DFT results

DFT-r2SCAN gives a Zn atom (bonded to 5 O; 3.75 Å from the defect) at an O vacancy holding two H (charge 0; as two H on metals; the missing O was bonded to 2 In, 1 Ga and 1 Zn; nearest metals In at 2.0 Å, In at 2.2 Å, Ga at 2.3 Å, Zn at 2.8 Å and Ga at 3.3 Å) in amorphous In-Ga-Zn oxide (In:Ga:Zn = 3:1:2) (remark: not checked against measurements; a learned potential made the glass; includes a lasting rearrangement of the glass; with the core hole its sign may differ) an initial-state Zn 1s binding energy relative to the average for zinc in the defect-free film of 0.25 eV and a Zn 1s BE shift (initial state only, same atom, defective minus pristine) of 0.13 eV.
DFT-r2SCAN predicts that a Zn atom (bonded to 4 O; 3.29 Å from the defect) at interstitial H (charge -1; as a hydroxyl; nearest metals Zn at 2.4 Å, Ga at 2.5 Å, Ga at 2.5 Å, Ga at 2.6 Å and Zn at 3.3 Å) in amorphous In-Ga-Zn-O (In:Ga:Zn = 2:1:3) (remark: not checked against measurements; a learned potential made the glass; metals trap two of the electrons, and in HSE06 such forms are almost never as stable as charge +1; includes a lasting rearrangement of the glass; without the cell's charged background, about 0.2 eV higher per unit of positive charge; with the core hole its sign may differ) has an initial-state Zn 1s binding energy relative to the average for zinc in the defect-free film of 0.51 eV and a Zn 1s BE shift (initial state only, same atom, defective minus pristine) of 0.32 eV.
DFT-r2SCAN predicts that a Zn atom (bonded to 4 O; 3.79 Å from the defect) at an O vacancy with one H 2.5 Å away (charge -1; as H on metal; the missing O was bonded to 3 In; the metals nearest to the vacant site are In at 1.9 Å, In at 2.2 Å, In at 2.4 Å, In at 2.5 Å and Ga at 3.6 Å) in amorphous In-Ga-Zn-O (In:Ga:Zn = 5:1:6) (remark: not checked against measurements; a learned potential made the glass; it may ionize in a larger cell; metals trap two of the electrons, and in HSE06 such forms are almost never as stable as charge +1; includes a lasting rearrangement of the glass; without the cell's charged background, about 0.2 eV higher per unit of positive charge; with the core hole its sign may differ) has an initial-state Zn 1s binding energy relative to the average for zinc in the defect-free film of -0.23 eV and a Zn 1s BE shift (initial state only, same atom, defective minus pristine) of -0.22 eV.
DFT-r2SCAN gives a Zn atom (bonded to 4 O; 3.78 Å from the defect) at an O vacancy with one H 4.0 Å away (charge +1; as H on metal; the missing O was bonded to 1 In and 2 Zn; the metals nearest to the vacant site are Zn at 1.8 Å, In at 2.2 Å, Zn at 2.3 Å, In at 2.8 Å and Ga at 3.1 Å) in amorphous InGaZnO4 (cooled at 270 K/ps) (remark: not checked against measurements; a learned potential made the glass; includes a lasting rearrangement of the glass; without the cell's charged background, about 0.2 eV higher per unit of positive charge; with the core hole its sign may differ) an initial-state Zn 1s binding energy relative to the average for zinc in the defect-free film of 0.26 eV and a Zn 1s BE shift (initial state only, same atom, defective minus pristine) of -0.23 eV.
DFT-r2SCAN gives a Zn atom (bonded to 5 O; 2.45 Å from the defect) at interstitial H (charge +1; as a hydroxyl; nearest metals Zn at 2.4 Å, Zn at 2.5 Å, Zn at 2.6 Å, In at 2.7 Å and Zn at 3.0 Å) in a-In-Zn-O (cation ratio In:Zn = 1:2) (remark: not checked against measurements; a learned potential made the glass; without the cell's charged background, about 0.2 eV higher per unit of positive charge; with the core hole its sign may differ) an initial-state Zn 1s binding energy relative to the average for zinc in the defect-free film of -0.06 eV and a Zn 1s BE shift (initial state only, same atom, defective minus pristine) of 0.05 eV.
DFT-r2SCAN predicts that a Zn atom (neighbours O at 1.95, 1.95 and 2.04 Å; H at 1.59 Å; nearest metal Zn at 2.98 Å; 1.59 Å from the defect) at interstitial H (charge -1; as H on metal; nearest metals Zn at 1.6 Å, Ga at 2.1 Å, Ga at 2.4 Å, Zn at 3.0 Å and Zn at 3.1 Å) in a-Ga-Zn-O (cation ratio Ga:Zn = 1:1) (remark: not checked against measurements; a learned potential made the glass; usually not the lowest form at this charge; without the cell's charged background, about 0.2 eV higher per unit of positive charge; with the core hole its sign may differ) has an initial-state Zn 1s binding energy relative to the average for zinc in the defect-free film of 0.01 eV and a Zn 1s BE shift (initial state only, same atom, defective minus pristine) of 0.23 eV.
DFT-r2SCAN gives a Zn atom (with a share of the trapped electrons; neighbours O at 1.94, 1.96 and 2.25 Å; nearest metal Zn at 2.42 Å; 1.64 Å from the defect) at an O vacancy (charge 0; the missing O was bonded to 2 Ga and 2 Zn; nearest metals Zn at 1.6 Å, Zn at 1.6 Å, Ga at 1.9 Å, Ga at 2.5 Å and Ga at 3.5 Å) in a-Ga-Zn-O (cation ratio Ga:Zn = 2:1) (remark: not checked against measurements; a learned potential made the glass; with the core hole its sign may differ) an initial-state Zn 1s binding energy relative to the average for zinc in the defect-free film of 0.95 eV and a Zn 1s BE shift (initial state only, same atom, defective minus pristine) of 0.38 eV.
DFT-r2SCAN gives a Zn atom (bonded to 4 O; 3.07 Å from the defect) at interstitial H (charge -1; as a hydroxyl; nearest metals Zn at 2.2 Å, Zn at 2.4 Å, Zn at 2.4 Å, Zn at 2.4 Å and Zn at 2.8 Å) in amorphous Ga-Zn oxide (Ga:Zn = 1:5) (remark: not checked against measurements; a learned potential made the glass; it may ionize in a larger cell; metals trap two of the electrons, and in HSE06 such forms are almost never as stable as charge +1; includes a lasting rearrangement of the glass; without the cell's charged background, about 0.2 eV higher per unit of positive charge; with the core hole its sign may differ) an initial-state Zn 1s binding energy relative to the average for zinc in the defect-free film of -0.18 eV and a Zn 1s BE shift (initial state only, same atom, defective minus pristine) of -0.25 eV.
DFT-r2SCAN predicts that a Zn atom (bonded to 4 O; 3.10 Å from the defect) at interstitial H (charge -1; as H on metal; nearest metals Zn at 1.7 Å, Zn at 1.7 Å, Ga at 2.9 Å, Zn at 3.1 Å and Ga at 3.4 Å) in amorphous In-Ga-Zn-O (In:Ga:Zn = 1:3:6) (remark: not checked against measurements; a learned potential made the glass; usually not the lowest form at this charge; without the cell's charged background, about 0.2 eV higher per unit of positive charge; with the core hole its sign may differ) has an initial-state Zn 1s binding energy relative to the average for zinc in the defect-free film of -0.35 eV and a Zn 1s BE shift (initial state only, same atom, defective minus pristine) of -0.12 eV.
DFT-r2SCAN gives a Zn atom (bonded to 4 O; 2.89 Å from the defect) at interstitial H (charge -1; as H on metal; nearest metals In at 1.8 Å, In at 1.9 Å, Zn at 2.9 Å, Zn at 3.0 Å and Zn at 3.2 Å) in a-In-Zn-O (cation ratio In:Zn = 1:1) (remark: not checked against measurements; a learned potential made the glass; usually not the lowest form at this charge; without the cell's charged background, about 0.2 eV higher per unit of positive charge; with the core hole its sign may differ) an initial-state Zn 1s binding energy relative to the average for zinc in the defect-free film of -0.18 eV and a Zn 1s BE shift (initial state only, same atom, defective minus pristine) of 0.07 eV.
DFT-r2SCAN gives a Zn atom (bonded to 4 O; 2.35 Å from the defect) (the lower in shift of 2 such) at interstitial H (charge -1; as a hydroxyl; nearest metals Zn at 2.3 Å, Zn at 2.3 Å, Zn at 2.6 Å, In at 2.6 Å and In at 2.6 Å) in a-In-Zn-O (cation ratio In:Zn = 1:5) (remark: not checked against measurements; a learned potential made the glass; metals trap two of the electrons, and in HSE06 such forms are almost never as stable as charge +1; without the cell's charged background, about 0.2 eV higher per unit of positive charge; with the core hole its sign may differ) an initial-state Zn 1s binding energy relative to the average for zinc in the defect-free film of 0.08 eV and a Zn 1s BE shift (initial state only, same atom, defective minus pristine) of 0.09 eV.
DFT-r2SCAN predicts that a Zn atom (bonded to 5 O; 3.05 Å from the defect) at interstitial H (charge -1; as a hydroxyl; nearest metals Zn at 2.4 Å, In at 2.6 Å, In at 2.7 Å, Ga at 2.9 Å and Zn at 2.9 Å) in amorphous In-Ga-Zn-O (In:Ga:Zn = 1:1:2) (remark: not checked against measurements; a learned potential made the glass; it may ionize in a larger cell; metals trap two of the electrons, and in HSE06 such forms are almost never as stable as charge +1; includes a lasting rearrangement of the glass; without the cell's charged background, about 0.2 eV higher per unit of positive charge; with the core hole its sign may differ) has an initial-state Zn 1s binding energy relative to the average for zinc in the defect-free film of 0.27 eV and a Zn 1s BE shift (initial state only, same atom, defective minus pristine) of 0.13 eV.
DFT-r2SCAN predicts that a Zn atom (neighbours O at 1.94, 1.98, 1.98 and 2.01 Å; nearest metal In at 2.95 Å) in amorphous In-Zn oxide (In:Zn = 2:1) (defect-free, quenched sample 6) (remark: not checked against measurements; a learned potential made the glass) has an initial-state Zn 1s binding energy relative to the average for zinc in the defect-free film of 0.06 eV.
DFT-r2SCAN gives a Zn atom (bonded to 4 O; 3.07 Å from the defect) at an O vacancy holding one H (charge +1; as H on metal; the missing O was bonded to 1 Ga and 3 Zn; nearest metals Ga at 1.8 Å, Zn at 2.0 Å, Zn at 2.3 Å, Zn at 3.1 Å and Ga at 3.4 Å) in a-Ga-Zn-O (cation ratio Ga:Zn = 1:2) (remark: not checked against measurements; a learned potential made the glass; includes a lasting rearrangement of the glass; without the cell's charged background, about 0.2 eV higher per unit of positive charge; with the core hole its sign may differ) an initial-state Zn 1s binding energy relative to the average for zinc in the defect-free film of 0.28 eV and a Zn 1s BE shift (initial state only, same atom, defective minus pristine) of 0.24 eV.
DFT-r2SCAN predicts that a Zn atom (bonded to 4 O; 3.62 Å from the defect) at an O vacancy holding two H (charge 0; as two H on metals; the missing O was bonded to 2 Ga and 2 Zn; nearest metals Zn at 1.9 Å, Ga at 2.0 Å, Ga at 2.1 Å, Zn at 2.4 Å and Zn at 3.4 Å) in amorphous In-Ga-Zn-O (In:Ga:Zn = 1:3:2) (remark: not checked against measurements; a learned potential made the glass; with the core hole its sign may differ) has an initial-state Zn 1s binding energy relative to the average for zinc in the defect-free film of 0.14 eV and a Zn 1s BE shift (initial state only, same atom, defective minus pristine) of -0.11 eV.
DFT-r2SCAN gives a Zn atom (bonded to 4 O; 2.63 Å from the defect) at two interstitial H from a split H2 (charge 0; as one H on metal and a hydroxyl; the metals nearest to either H are Zn at 1.6 Å, Zn at 2.3 Å, Zn at 2.4 Å, Zn at 2.4 Å and Zn at 2.6 Å) in a-In-Zn-O (cation ratio In:Zn = 1:3) (remark: not checked against measurements; a learned potential made the glass; with the core hole its sign may differ) an initial-state Zn 1s binding energy relative to the average for zinc in the defect-free film of 0.11 eV and a Zn 1s BE shift (initial state only, same atom, defective minus pristine) of 0.38 eV.
DFT-r2SCAN gives a Zn atom (bonded to 4 O; 3.81 Å from the defect) at interstitial H (charge -1; as H on metal; nearest metals Zn at 1.7 Å, Ga at 1.9 Å, Zn at 2.4 Å, Ga at 2.5 Å and In at 3.4 Å) in amorphous In-Ga-Zn-O (In:Ga:Zn = 1:2:1) (remark: not checked against measurements; a learned potential made the glass; usually not the lowest form at this charge; without the cell's charged background, about 0.2 eV higher per unit of positive charge; with the core hole its sign may differ) an initial-state Zn 1s binding energy relative to the average for zinc in the defect-free film of -0.15 eV and a Zn 1s BE shift (initial state only, same atom, defective minus pristine) of -0.36 eV.